{"compound": "Cu4Zn2SnGeSe8", "space_group": "C2", "system": "at 1 GPa", "method": "HSE06", "remark": "doubtful: the cell may not be fully relaxed", "mean atomic volume [Å3/atom]": 22.4}
{"compound": "monoclinic Hf2CN", "space_group": "C2/m", "method": "LDA", "N(E) within ~0.2 eV of E_F [states/eV per atom]": 0.222}
{"compound": "orthorhombic La4Au3Cu", "space_group": "Pmm2", "method": "PET-OMat-S (machine-learned potential)", "formation energy from the elements [eV per atom]": -0.67}
{"compound": "RuRh2Al3", "space_group": "P4/mmm", "method": "PBEsol", "mean atomic volume [Å3/atom]": 13.1}
{"compound": "CdPb4Se5", "space_group": "I4/mmm", "system": "+1% biaxial strain in the (110) plane", "method": "GFN1-xTB (tight binding)", "E(ε) − E(0) [meV per atom]": 3.160, "direction-averaged in-plane stress σ_ip (positive for tension) [GPa]": 1.751}
{"compound": "monoclinic Y4Si5Ge3", "space_group": "C2", "method": "HSE06", "computed E_g [eV]": 0.00}
{"compound": "tetragonal In3Ga2As5", "space_group": "P4/mmm", "method": "r2SCAN", "mean atomic volume [Å3/atom]": 23.3}
{"compound": "zincblende BeS", "space_group": "F-43m", "system": "+1% biaxial strain in the (001) plane", "method": "HSE06", "effective mass of electrons [m_0]": 0.36}
{"compound": "tetragonal UFe5Si3", "space_group": "P4/mmm", "method": "PBEsol", "remark": "doubtful", "elastic constant C13 [GPa]": 144.7, "elastic constant C33 [GPa]": 340.3, "elastic constant C44 [GPa]": 140.1, "maximum local spin moment [μB]": 2.301, "polycrystalline Poisson's ratio ν (Hill average)": 0.249, "longitudinal wave velocity of the polycrystalline aggregate [km/s]": 6.451}
{"compound": "monoclinic LiAuBi2Se4", "space_group": "P2/m", "method": "PBEsol", "mean atomic volume [Å3/atom]": 23.5}
{"compound": "hexagonal TiMoInC", "space_group": "P6_3mc", "method": "PBEsol", "N(E) within ~0.2 eV of E_F [states/eV per atom]": 0.406}
{"compound": "monoclinic AgAu3Ge", "space_group": "C2/c", "method": "PBEsol", "minimum optical phonon frequency ω_min at the Γ point (imaginary modes negative) [1/cm]": 15.62}
{"compound": "tetragonal Hf2FeIn", "space_group": "P4/mmm", "method": "PET-OMat-S (machine-learned potential)", "formation energy from the elements [eV per atom]": -0.21}
{"compound": "tetragonal Sc2FeAlC", "space_group": "P4/mmm", "method": "r2SCAN", "formation energy from the elements [eV per atom]": -0.41}
{"compound": "hcp Kr", "system": "at 1.5 GPa", "method": "r2SCAN+D3(BJ)", "mean atomic volume [Å3/atom]": 37.2}
{"compound": "ferroelectric LiTaO3", "method": "LDA", "effective mass of electrons [m_0]": 0.93}